{"formula": "baddeleyite-type hafnium oxide", "case": "Lu_Hf-Cu_i complex, charge +1, spin 1/2, about C1 symmetry, nucleus: O with 1 Cu at 1.92 Å and 3 Hf at 2.14 to 2.21 Å, 1.92 Å from the atom with the most spin", "xc": "r2SCAN on HSE06 geometries", "quadrupole coupling eQVzz/h of ¹⁷O [MHz]": -3.41, "net spin on the atom (in its Voronoi cell) [electrons]": 0.104}
{"formula": "α-Al2O3", "sg": "R-3c", "case": "Si on Al's site next to Zn on Al's site, charge +1, spin 1/2, about C1 symmetry, nucleus: O with 3 Al at 1.87 to 1.94 Å and 1 Zn at 2.06 Å, 2.56 Å from the atom with the most spin", "xc": "r2SCAN on HSE06 geometries", "quadrupole coupling eQVzz/h of ¹⁷O [MHz]": -3.22, "net spin on the atom (in its Voronoi cell) [electrons]": 0.175}
{"formula": "monoclinic zirconia", "sg": "#14", "case": "Ag_Zr center, charge 0, spin 1/2, about C1 symmetry, nucleus: O with 1 Ag at 1.98 Å and 2 Zr at 2.10 to 2.15 Å, 2.77 Å from the atom with the most spin", "xc": "r2SCAN on HSE06 geometries", "remark": "a lower, rearranged state exists", "quadrupole coupling eQVzz/h of ¹⁷O [MHz]": -6.78, "net spin on the atom (in its Voronoi cell) [electrons]": 0.025}